Q: What does r2SCAN give for orthorhombic MnCuF₄ [Cmmm] (at the lattice parameters of MnFeF₄)?
A: The density of states within about 0.2 eV of the Fermi level is 0.334 states/eV per atom, the spin polarisation near the Fermi level is 100 % and the largest spin moment on one atom is 3.878 μB.

Task: estimate the WC result for orthorhombic CuSn₄ [Ccce].
Answer: density of states within about 0.2 eV of the Fermi level 0.469 states/eV per atom

Task: estimate the LDA result for cubic Li₂PtSb [F4̄3m].
Answer: density of states within about 0.2 eV of the Fermi level 0.290 states/eV per atom and mean Fermi velocity 8.446 10⁵ m/s

Task: estimate the PBE result for trigonal Au₂CuClBr₂ [P3m1] (remark: doubtful).
Answer: density of states within about 0.2 eV of the Fermi level 0.300 states/eV per atom

Task: estimate the LDA result for tetragonal CuAg₂BN₂ [I4/mmm].
Answer: density of states within about 0.2 eV of the Fermi level 0.410 states/eV per atom

Task: estimate the LDA result for AuO2 [Cmcm] (+3% biaxial strain in the (001) plane, other dimensions held).
Answer: density of states within about 0.2 eV of the Fermi level 0.772 states/eV per atom

Task: estimate the PBEsol result for HfZrN2 [P-6m2].
Answer: density of states within about 0.2 eV of the Fermi level 0.260 states/eV per atom and mean Fermi velocity 4.789 10⁵ m/s

Task: estimate the optB88-vdW result for Ni3Sn2Sb2 [C2/m].
Answer: density of states within about 0.2 eV of the Fermi level 0.479 states/eV per atom

Q: What does PBEsol give for monoclinic IrNi₃Ge₂Si₂ [Pm]?
A: The density of states within about 0.2 eV of the Fermi level is 0.278 states/eV per atom.

Task: estimate the PBE result for ZrCo2 [Fd-3m] (+1% biaxial strain in the (001) plane).
Answer: density of states within about 0.2 eV of the Fermi level 1.261 states/eV per atom

Q: What does PBE give for hexagonal BaZrSe₃ [P6₃/mmc] (at the lattice parameters of BaZrS₃)?
A: The density of states within about 0.2 eV of the Fermi level is 0.242 states/eV per atom.

Q: What does LDA give for cubic LiLu₂Pt [Fm3̄m]?
A: The density of states within about 0.2 eV of the Fermi level is 0.723 states/eV per atom and the mean Fermi velocity is 3.130 10⁵ m/s.

Q: What does BLYP give for orthorhombic ScGeGaTe₄ [F222] (at the lattice parameters of ScGeSbTe₄)?
A: The density of states within about 0.2 eV of the Fermi level is 0.623 states/eV per atom.

Task: estimate the PBE result for orthorhombic RuRh [Cmmm] (at the lattice parameters of RuAg).
Answer: density of states within about 0.2 eV of the Fermi level 1.765 states/eV per atom, mean Fermi velocity 4.010 10⁵ m/s, spin polarisation near the Fermi level -9.25 % and largest spin moment on one atom 0.598 μB

Q: What does PBE give for hexagonal TaCuS₂ [P6₃mc] (under biaxial strain of -1.5% in the (0001) plane)?
A: The density of states within about 0.2 eV of the Fermi level is 0.037 states/eV per atom, the energy relative to the unstrained cell is 4.825 meV/atom and the mean in-plane stress, positive in tension is -3.039 GPa.

Q: What does r2SCAN give for orthorhombic HfWCN [Pmn2₁]?
A: The density of states within about 0.2 eV of the Fermi level is 0.632 states/eV per atom.

Q: What does PBEsol give for body-centered cubic Na?
A: The density of states within about 0.2 eV of the Fermi level is 0.457 states/eV per atom, the mean Fermi velocity is 10.71 10⁵ m/s, the shear modulus (Hill average) is 2.82 GPa, the Young's modulus (Hill average) is 7.55 GPa, the elastic constant C11 is 8.83 GPa and the elastic constant C12 is 7.38 GPa.
Experimentally, Na (Im-3m) has a shear modulus of 2.53 GPa (bcc, 298 K), a Young's modulus of 6.8 GPa (bcc, 298 K), a C11 of 7.39 GPa (bcc, single crystal) and a C12 of 6.2 GPa (bcc, 298 K).

Q: What does PBEsol give for cubic VC [Fm3̄m] (at the lattice parameters of TiC)?
A: The density of states within about 0.2 eV of the Fermi level is 0.661 states/eV per atom, the mean Fermi velocity is 4.130 10⁵ m/s, the shear modulus (Hill average) is 157.6 GPa, the Young's modulus (Hill average) is 369.9 GPa, the elastic constant C11 is 386.6 GPa and the elastic constant C12 is 90.10 GPa.
Measurements on unstrained VC (Fm-3m) find a shear modulus of 157 GPa (298 K) and a Young's modulus of 422 GPa.

Task: estimate the PW91 result for orthorhombic CrZn₃As₂Cl₂ [Cmm2].
Answer: density of states within about 0.2 eV of the Fermi level 0.227 states/eV per atom, spin polarisation near the Fermi level 96.09 % and largest spin moment on one atom 3.697 μB

Q: What does PBEsol give for an ultrathin sheet of NbMoS₄?
A: The density of states within about 0.2 eV of the Fermi level is 0.474 states/eV per atom.

Q: What does rSCAN give for LiPd2Si [Fm-3m]?
A: The density of states within about 0.2 eV of the Fermi level is 0.398 states/eV per atom and the mean Fermi velocity is 8.122 10⁵ m/s.

Task: estimate the PBEsol result for tetragonal SiGe₂C [P4̄m2] (+1.5% [100] uniaxial strain, lateral dimensions fixed).
Answer: density of states within about 0.2 eV of the Fermi level 0.074 states/eV per atom, energy relative to the unstrained cell 2.056 meV/atom and uniaxial stress, positive in tension 2.912 GPa

Q: What does WC give for orthorhombic TaW₄Ti₃ [Cmmm]?
A: The density of states within about 0.2 eV of the Fermi level is 1.176 states/eV per atom.

Task: estimate the optB88-vdW result for orthorhombic WMo [Cmmm].
Answer: density of states within about 0.2 eV of the Fermi level 0.540 states/eV per atom and mean Fermi velocity 8.184 10⁵ m/s

Q: What does PBE give for tetragonal GaGeSbTe₄ [I4̄m2]?
A: The density of states within about 0.2 eV of the Fermi level is 0.470 states/eV per atom.

Q: What does PBE give for tetragonal TaNb₂Ru₃ [P4/mmm] (under biaxial strain of -1.2% in the (100) plane)?
A: The density of states within about 0.2 eV of the Fermi level is 1.029 states/eV per atom, the energy relative to the unstrained cell is 4.935 meV/atom and the mean in-plane stress, positive in tension is -3.867 GPa.

Task: estimate the MS2 result for tetragonal NbSF₂ [P4/mmm] (under biaxial strain of -1.5% in the (001) plane).
Answer: density of states within about 0.2 eV of the Fermi level 0.438 states/eV per atom, mean Fermi velocity 5.180 10⁵ m/s and mean in-plane stress, positive in tension -4.635 GPa

Q: What does r2SCAN give for orthorhombic TaSi₄C₅ [Imm2]?
A: The density of states within about 0.2 eV of the Fermi level is 0.179 states/eV per atom.

Task: estimate the PBEsol result for CoAu2CuSn4 [P2/m] (+1.5% uniaxial strain along [001]).
Answer: density of states within about 0.2 eV of the Fermi level 0.525 states/eV per atom, energy relative to the unstrained cell 1.283 meV/atom and uniaxial stress, positive in tension 1.323 GPa

Q: What does PBEsol give for trigonal Ge₃SnC₄ [P3m1]?
A: The density of states within about 0.2 eV of the Fermi level is 0.227 states/eV per atom.

Task: estimate the PBE result for hexagonal Pb₂Bi [P6₃/mmc] (remark: doubtful).
Answer: density of states within about 0.2 eV of the Fermi level 0.538 states/eV per atom

Task: estimate the LDA result for NbSeTe [P-6m2] (+2.25% shear strain between [11-20] and [0001]).
Answer: density of states within about 0.2 eV of the Fermi level 1.063 states/eV per atom